| crystal | space group | system | theory | remark | result | observed |
|---|---|---|---|---|---|---|
| Au | Fm-3m | -1.5% biaxial strain in the (111) plane | r2SCAN | doubtful: the k-mesh, or the interpolation on it, may be too coarse | lattice strain Δd/d$_0$ of the (111) planes 2.419 % | - |
| Pt2InGa | P4/mmm | - | PBEsol | without LO-TO splitting | maximum zone-center phonon frequency (no LO-TO splitting) 185 cm^-1 | - |
| Au$_2$Rb$_2$Se$_4$Th | C2/m | - | PBEsol | - | formation energy per atom -1.0 eV per atom | - |
| CdIr$_2$Sn$_2$ | P-3m1 | - | CHGNet 0.3.0 (machine-learned potential) | without LO-TO splitting | maximum zone-center phonon frequency (no LO-TO splitting) 121 cm^-1 | - |
| CrTa$_2$V$_3$ | R-3m | - | HSE12s | - | average volume per atom 14 Å3/atom | - |
| silicon | C2/m | under uniaxial strain of -1% in the [100] direction | PET-OMat-S (machine-learned potential) | - | average lattice thermal conductivity at 300 K 57.51 W/(m K); mean phonon thermal conductivity κ$_{ph}$ at 300 K, excluding phonon-isotope scattering 59.58 W/(m K) | unstrained Si (diamond, Fd-3m): thermal conductivity 1.5 W/(cm K) |
| La$_3$MgY$_2$ | P4/mmm | - | vdW-DF2 | - | calculated band gap 0.0 eV | - |
| MgGaAlSeS2Te | P1 | -0.8% biaxial strain in the (001) plane | r2SCAN | without LO-TO splitting | maximum zone-center phonon frequency (no LO-TO splitting) 430 cm^-1 | - |
| CdO$_2$Zn | P-6m2 | - | OFR2 | - | mean density of states in a window of roughly ±0.4 eV centred on E$_F$ 0.145 states/eV per atom | - |
| AlMo$_4$Ru$_3$ | P4/mmm | - | HSE06 | - | calculated band gap 0.0 eV | - |
| CdS$_3$Zn$_2$ | P6$_3$mc | - | Stillinger-Weber (force field) | - | average volume per atom 21 Å3/atom | - |
| LiNSr$_2$Te | P4/mmm | - | LDA | - | average volume per atom 22 Å3/atom | - |
| B2 AlPd | Pm-3m | - | PET-OMAD-S (machine-learned potential) | - | formation energy per atom -0.9 eV per atom | AlPd (phase not stated): formation enthalpy -180 kJ/mol |
| Hf$_6$In$_3$Nb$_2$V | Cmmm | - | AM05 | doubtful | largest atomic spin magnetic moment 0.804 μB | - |
| FeIn$_3$ | P4$_2$/mnm | - | r2SCAN | - | calculated band gap 0.4 eV | - |
| GeSi | P-6m2 | +1% equibiaxial strain in (0001), other strain components zero | OFR2 | - | E(ε) − E(0) 1.926 meV per atom; mean biaxial stress (tension positive) 2.158 GPa | - |
| PbSe$_2$Te$_2$Zn$_3$ | Amm2 | cell parameters taken from PbCd$_3$Se$_2$Te$_2$ | PBEsol | - | calculated band gap 0.7 eV | - |
| InMgNiRh | Pmmm | - | OFR2 | - | calculated band gap 0.0 eV | - |
| AlMoV$_2$ | P4$_2$/mmc | - | SCAN+rVV10 | - | mean density of states in a window of roughly ±0.2 eV centred on E$_F$ 1.189 states/eV per atom | - |
| AuInLiY | F-43m | - | HSEsol | - | calculated smallest valence-to-conduction band gap at the same k-point 1.268 eV | - |
| BeCd$_2$O$_3$ | Imm2 | - | r2SCAN | - | formation energy per atom -1.6 eV per atom | - |
| KLiNaTe$_4$V | I-4 | - | r2SCAN | - | calculated band gap 0.6 eV | - |
| Li$_2$SSnTe$_2$ | P3m1 | - | rev-vdW-DF2 | - | lowest zone-center optical phonon frequency (negative if imaginary) 44.92 cm^-1 | - |
| HgMg$_3$Se$_8$Zn$_4$ | P3m1 | - | r2SCAN | without LO-TO splitting | maximum zone-center phonon frequency (no LO-TO splitting) 330 cm^-1 | - |